compound; case; theory; remark; result
amorphous ternary oxide containing indium and zinc in a mole ratio of 1 to 5; "Zn atom (neighbours O at 1.97, 2.01 and 2.03 Å; H at 1.67 Å; nearest metal Zn at 2.67 Å; 1.67 Å from the defect) at an O vacancy holding one H (charge +1; as H on metal; the missing O was bonded to 4 Zn; nearest metals Zn at 1.9 Å, Zn at 2.0 Å, Zn at 2.2 Å, Zn at 2.3 Å and Zn at 2.7 Å)"; LAK on r²SCAN geometries; "such values missed their lab check; a learned potential made the glass"; "⁶⁷Zn quadrupole coupling constant (C_Q) 11.5 MHz; ηQ 0.51"
amorphous ternary oxide containing gallium and zinc in a mole ratio of 1 to 1; Zn atom (bonded to 4 O at 1.87 to 2.08 Å), quenched, defect-free, sample ID 3; r²SCAN with semicore states; "such values missed their lab check; a learned potential made the glass"; ⁶⁷Zn quadrupole coupling constant (C_Q) -23.2 MHz
a-InGaZnO (In:Ga:Zn = 2:1:3); "Zn atom (bonded to 3 O and 1 H; to 4 O without the defect; 1.51 Å from the defect) at an O vacancy holding one H (charge -1; as H on metal; the missing O was bonded to 2 In and 2 Zn; nearest metals Zn at 1.5 Å, In at 1.7 Å, Zn at 2.1 Å, In at 2.5 Å and In at 3.5 Å)"; HSE06 on r²SCAN geometries; "such values missed their lab check; a learned potential made the glass; it may ionize in a larger cell; metals trap two of the electrons, and in HSE06 such forms are almost never as stable as charge +1"; ⁶⁷Zn quadrupole coupling constant (C_Q) 25.8 MHz
amorphous ternary oxide containing indium and zinc in a mole ratio of 1 to 3; "Zn atom (bonded to 4 O; 3.18 Å from the defect) at interstitial H (charge +1; as a hydroxyl; nearest metals Zn at 2.3 Å, Zn at 2.5 Å, In at 2.6 Å, In at 2.9 Å and Zn at 2.9 Å)"; HSE06 on r²SCAN geometries; "such values missed their lab check; a learned potential made the glass; includes a lasting rearrangement of the glass"; ⁶⁷Zn quadrupole coupling constant (C_Q) -10.3 MHz